First-principles data

Cu2Al3 (C2/m), (010) surface, 17.5 Å film
functional: r2SCAN
DOS within ~0.2 eV of EF: 0.318 states/eV per atom

Ti₂Zr₃Si₃ (No. 193), neutral B at an interstitial site, 32-atom host supercell
functional: PBE
DOS within ~0.4 eV of EF: 0.619 states/eV per atom

GaAuLi₂ (No. 216), Ge incorporated on the Ga sublattice, substitution level 1/8
functional: r2SCAN
substitutional energy: 0.09 eV

ordered PtCd₀.₅Zn₀.₅, (110)-oriented film, ≈8 Å thick, Cd → Ag substitution at the outermost Cd sites
functional: PBEsol
DOS within ~0.2 eV of EF: 0.390 states/eV per atom

half-Heusler TiPtGe (F-43m), neutral Ti interstitial, 48-atom cell
functional: PBEsol
remark: doubtful: the moment doesn't fit the electron count, so bands are partly filled on this k-mesh
net spin magnetic moment per cell: 2.222 μB
largest single-site spin moment (m_max): 0.878 μB

ordered VSSe₀.₅Te₀.₅ (No. 156)
functional: r2SCAN
DOS within ~0.4 eV of EF: 0.340 states/eV per atom
near-EF spin polarization: -32.84 %
largest single-site spin moment (m_max): 0.999 μB

AlBSb₂ (No. 156), Te incorporated on the Sb sublattice (next to 1 Al and 3 B), substitution level 1/18
functional: PBE
DOS within ~0.4 eV of EF: 0.150 states/eV per atom

VGe₂As (No. 160), nanosheet, layer number N = 1
functional: rev-vdW-DF2
DOS within ~0.2 eV of EF: 0.411 states/eV per atom